First-principles data

## TiNb$_2$Al$_9$ (C2/m, No. 12), (100) surface, 6.8-Å-thick slab
r2SCAN+rVV10 results
remark: doubtful: it includes the strain energy of another functional's geometry
E$_{surf}$: 2.01 J/m2